PET-OMat-S (machine-learned potential) gives Zr2Si2TeSe (P4mm, no. 99) a shear modulus (Hill average) of 44.20 GPa, a Young's modulus (Hill average) of 103.6 GPa, an elastic constant C11 of 172.0 GPa, an elastic constant C12 of 30.34 GPa, an elastic constant C13 of 31.21 GPa and an elastic constant C33 of 43.23 GPa.

rMS-RPBEl gives a (110)-oriented Ir5Ru4 surface (I4/mmm, no. 139) (11.4 Å thick film) a work function of 5.15 eV.

LDA predicts that a (110)-oriented NbAlO4 surface (I41md, no. 109) (9.1 Å thick film) has a theoretical smallest direct gap of 2.518 eV.

HSE06 predicts that neutral Al on the Cu site (Al_Cu) (next to 6 Al, 2 Au and 4 Cu) in Al2Cu3Au (C2/c, no. 15) (48-atom supercell, referenced to the pure elements) (remark: doubtful: it includes the strain energy of another functional's geometry) has a defect formation energy of 0.49 eV.

MACE-MPA-0 (machine-learned potential) gives a (010)-oriented BiRuSb surface (P21/c, no. 14) (6.8 Å thick film) a surface energy of 0.80 J/m².

r²SCAN+D3(BJ)-ATM predicts that a neutral H interstitial (H_i) in Zr3Sc2CaN6 (P-1, no. 2) (36-atom supercell, referenced to the pure elements) (remark: doubtful: it includes the strain energy of another functional's geometry) has a defect formation energy of 1.04 eV.

r²SCAN+rVV10 gives a (110)-oriented β-Co2P2O7 surface (5.0 Å thick film) a net moment of 0.55 μB per atom.

HSE06+D3 predicts that a 2D sheet of ordered SnSe1.5Te0.5 (Pm, no. 6) (2-layer stack) has a cleavage energy of 0.23 J/m².

HSE06 gives IrSc6O12 (R-3, no. 148) a lattice constant a of 9.225 Å, a lattice constant c of 8.709 Å, a density of 5.075 g/cm³, a mean distance to the nearest neighbour of 1.988 Å and a mean distance from Sc to its 6 nearest neighbours of 2.125 Å.

PBEsol gives Ga-site Ge (Ge_Ga) (site 2 of 3) in Ga4Zn3PdSr2 (C222, no. 21) (1/12 substitution) a density of states within about 0.4 eV of the Fermi level of 0.429 states/eV per atom.

r²SCAN+rVV10 gives a (111)-oriented vacancy-ordered double perovskite HfRb2Cl6 surface (11.7 Å thick film) a surface energy of 0.15 J/m².

HSE06 gives a (100)-oriented HgS surface (Pmn21, no. 31) (3.8 Å thick film) a theoretical band gap of 1.80 eV. Measurements on bulk HgS (cinnabar (alpha), P3121) find a band gap of 2.1 eV (direct).

PBEsol gives FeKAs (P4/nmm, no. 129) an elastic constant C12 of 0.09 GPa, an elastic constant C13 of 11.62 GPa, an elastic constant C33 of 13.04 GPa, an elastic constant C44 of 2.70 GPa and a Poisson's ratio (Hill average) of 0.254.

PBEsol predicts that a neutral vacancy on the Zn sublattice (V_Zn) in ordered Mg0.5Zn0.5S (P-4m2, no. 115) (32-atom simulation cell, +1.5% equibiaxial strain parallel to (001)) (remark: doubtful: the moment doesn't fit the electron count, so bands are partly filled on this k-mesh) has a net spin moment of the cell of 1.888 μB and a largest spin moment on one atom of 0.176 μB.

LDA gives a (11-20)-oriented Li6NCl3 surface (P-3m1, no. 164) (3.6 Å thick film) (remark: doubtful: it includes the strain energy of another functional's geometry) a surface energy of 0.44 J/m².

PBEsol gives Ge-site Al (Al_Ge) in Co2Ge (P4/nmm, no. 129) (1/8 substitution) a lattice constant a of 3.491 Å, a lattice constant c of 5.833 Å, a mean distance from the doped site to its 9 nearest neighbours of 2.443 Å and a change in volume per atom of 0.113 %.

r2SCAN gives a neutral vacancy on the Ge sublattice (V_Ge) (5-fold site) in AlCu4Ca2Ge3 (P-4m2, no. 115) (30-atom supercell, referenced to the pure elements) a defect formation energy of 2.22 eV.

HSE06 gives the (11-20) surface of InAlBP3 (P3m1) (9.3 Å film) a surface energy of 0.37 J/m².

HSEsol predicts that W substituting for Ta in a sheet of TaMoS2Te2 (1 in 6) (remark: doubtful) has a work function of 5.01 eV.

r²SCAN+D4 predicts that a neutral vacancy on the K sublattice (V_K) (10-fold site) in K3OBr (P4/mbm, no. 127) (30 atoms per supercell) has a net spin moment of the cell of 1 μB and a largest spin moment on one atom of 0.295 μB.

r2SCAN predicts that a (11-20)-oriented CuYS2 surface (P3m1, no. 156) (3.9 Å thick film) has a surface energy of 0.63 J/m².

PET-OMAD-S+D3(BJ) (machine-learned potential) gives GaAl4InTe3Se3 (Cm, no. 8) a shear modulus (Hill average) of 17.05 GPa, a Young's modulus (Hill average) of 42.80 GPa, a highest zone-centre vibration of the computed cell of 428.0 cm⁻¹, an energy of mixing from InGa5Te3Se3 and InAl5Te3Se3 in the Cm structure of -0.104 meV/atom and a Poisson's ratio (Hill average) of 0.255.

HSE06 gives a 2D sheet of AcFBrI (remark: doubtful) an electron affinity of 2.66 eV.

HSE06 gives a (010)-oriented IrZr2P surface (P21/m, no. 11) (3.8 Å thick film) a theoretical band gap of 0.00 eV.

HSE06 gives Pd substituting for Nb in WC-type NbN (P-6m2) (1 in 18) a density of states within about 0.4 eV of the Fermi level of 0.098 states/eV per atom.

r2SCAN predicts that a neutral vacancy on the I sublattice (V_I) (site 1 of 2) in BiTlNa2I6 (R3, no. 146) (30 atoms per supercell) has a mean outward shift of the defect site's first shell of neighbours of 0.153 Å and a largest shift of a host atom of 0.364 Å.

HSE06 gives a (101)-oriented TlSe-type InTlTe2 surface (5.4 Å thick film) a theoretical smallest direct gap of 1.506 eV.

HSE06 predicts that W substituting for Hf in Hf2S (P-3m1) (1 in 18) has a substitution energy of 3.14 eV.

r2SCAN predicts that In3AlAu4Ti4 (Imm2, no. 44) has a bulk modulus of 129 GPa.

M06-SX gives SbVO4 (Pbcn, no. 60) a theoretical band gap of 3.84 eV.

r2SCAN gives Rh2Au2Ge2Se5S3 (Cm, no. 8) a volume of 20.4 Å³ per atom.

PBEsol gives SnRh3 (I4/mmm, no. 139) a density of states within about 0.2 eV of the Fermi level of 1.298 states/eV per atom and a mean Fermi velocity of 2.045 10⁵ m/s.